Computed values

compound  space group  system  theory  remark  result
VTi2NbSi8  Amm2  -  PET-OMAD-S (machine-learned potential)  without LO-TO splitting  highest-frequency Γ mode without LO–TO splitting 472 cm-1
HfZr<sub>3</sub>Si<sub>4</sub>  Pmm2  -  PET-OMAD-S (machine-learned potential)  -  E<sub>f</sub> -0.62 eV per atom
Na2PtH4  I4/mmm  +3% biaxial strain in the (100) plane, other dimensions held  PBEsol  -  effective mass of electrons 0.53 m_0
B2 WMo  -  ε_[111] = -3%, uniaxial  PBEsol  -  lowest q = 0 optical phonon frequency ν<sub>opt</sub> (minus sign if imaginary) 183.6 cm-1
HfTi<sub>2</sub>ZrSi<sub>4</sub>  Pmmm  in the unit cell of HfTi<sub>2</sub>VSi<sub>4</sub>  PBE  -  calculated band gap 0.00 eV
Sr<sub>2</sub>TiSnO<sub>6</sub>  I4/m  -  PBEsol  -  lowest q = 0 optical phonon frequency ν<sub>opt</sub> (minus sign if imaginary) -40.84 cm-1; direction-averaged optical dielectric constant 4.984; isotropically averaged refractive index n(λ → ∞) 2.232; Δn (n<sub>e</sub> − n<sub>o</sub>) 0.018
BaInAlO<sub>4</sub>  R3m  -  PBEsol  -  direction-averaged hole mass m<sub>h</sub> (harmonic mean) 3.247 m_0
tausonite (strontium titanate)  -  ε_[001] = -1%, uniaxial  rigid-ion Morse (force field)  -  energy difference ΔE with respect to the unstrained lattice 0.670 meV/atom; tension-positive uniaxial stress -1.796 GPa